Formula; Symmetry; Method; Net moment [μB/atom]
CuTiS2; R3m; GGA-PBEsol; 0.00